{"formula": "GaSc5N6", "sg": "Amm2", "case": "(001)-plane biaxial strain: -1.5%, cell clamped out of plane", "xc": "DFT-r2SCAN", "electron effective mass [m_e]": 0.50}
{"formula": "NbBr5", "sg": "I4/m", "xc": "optB88-vdW", "electron effective mass [m_e]": 0.99}
{"formula": "RbK2Mn2F7", "sg": "I4/mmm", "case": "+1.5% biaxial strain in the (001) plane, other dimensions held", "xc": "DFT-PBE", "remark": "not the ground state", "electron effective mass [m_e]": 0.52}
{"formula": "Co2SbAsS2", "sg": "P21", "case": "(001)-plane biaxial strain: +1.6%, cell clamped out of plane", "xc": "DFT-PBE", "remark": "doubtful", "electron effective mass [m_e]": 0.59}
{"formula": "BiSbSTe2", "sg": "R3m", "case": "biaxially strained by -1.2% in the (0001) plane", "xc": "PBE+D3(BJ)", "remark": "doubtful", "electron effective mass [m_e]": 0.28}
{"formula": "Li3PS4", "sg": "I-42m", "case": "under an applied pressure of 2.5 GPa", "xc": "DFT-PBEsol", "electron effective mass [m_e]": 0.56}
{"formula": "K2YTe2F", "sg": "Cmmm", "xc": "DFT-PBEsol", "electron effective mass [m_e]": 0.33}
{"formula": "ScInAl2O6", "sg": "R3", "case": "biaxially strained by -2% in the (10-10) plane", "xc": "DFT-PBEsol", "electron effective mass [m_e]": 0.42}